Computed values

Task: estimate the LC-ωPBE-D3(BJ)/SMD//B3LYP-D4 result for the formation of SiF2(SiH3)2 and SiH4 from HF and SiF(SiH3)3 in aqueous solution (undissociated species, c = 1 mol/L, pure H2O as implicit solvent only) (remark: checked against only a few measurements; the continuum hydrates HF too weakly).
Answer: change in Gibbs energy on reaction at 25 °C -113.7 kJ mol⁻¹

Task: estimate the ωB97M-V/C-PCM//B3LYP-D4 result for the aqueous reaction H2O2 + GeH(GeH3)2(SiH3) → H2O + GeH(GeH3)2(OSiH3) (undissociated molecules at 1 mol/L in pure water, no explicit solvent) (remark: checked against only a few measurements).
Answer: change in Gibbs energy on reaction at 25 °C -411.1 kJ mol⁻¹